{"formula": "orthorhombic KLi2Sb(100) surface", "sg": "Pmmn", "case": "14.2 Å thick layer", "xc": "HISS+SOC", "electron affinity χ [eV]": 2.43}
{"formula": "ilmenite-type ZnGeO3", "case": "Cu_{Zn} defect, 1 out of 8", "xc": "HSE06 hybrid DFT", "remark": "doubtful", "calculated max. energy gap near EF [eV]": 3.203}
{"formula": "Zr3Co2PtAl3", "sg": "P-62m", "case": "(10-10) surface, 6.0 Å film", "xc": "HSE06 hybrid DFT", "work function [eV]": 3.50}
{"formula": "Zr5NbAu2", "sg": "P-4m2", "xc": "revTPSS", "remark": "doubtful: it includes the strain energy of another functional's geometry", "ΔEf [eV per atom]": -0.32}
{"formula": "triclinic Ag5Au3O8", "sg": "P-1", "xc": "MACE-MPA-0 (machine-learned potential)", "K0 [GPa]": 49}
{"formula": "cubic TiPdNi4", "sg": "F-43m", "case": "neutral V_{Ti} defect, calculated in a cell of 24 atoms", "xc": "r2SCAN meta-GGA", "average displacement of first-nearest-neighbor atoms away from the defect site [Å]": 0.008, "greatest distance moved by any host atom [Å]": 0.019}
{"formula": "ZnHfN2", "sg": "I-42d", "case": "(110) surface, 5.0 Å film", "xc": "DFT (PBEsol)", "surface formation energy [J/m2]": 1.74}
{"formula": "cubic CrIrAl2", "sg": "Fm-3m", "case": "neutral V_{Al} defect, calculated in a cell of 32 atoms", "xc": "PBEsol+DMFT", "long-time d-shell moment in the paramagnet (maximum over sites) [μ_B]": 3.333, "instantaneous d-shell moment (maximum over sites) [μ_B]": 3.578}